DFT results

PBEsol predicts that orthorhombic ordered Mg0.5Cd0.5Se0.25Te0.75 (space group Fmm2) ((001) in-plane biaxial strain of +0.8%) has a strain energy per atom of 0.423 meV per atom and a mean in-plane stress σ_∥ (positive = tensile) of 0.296 GPa.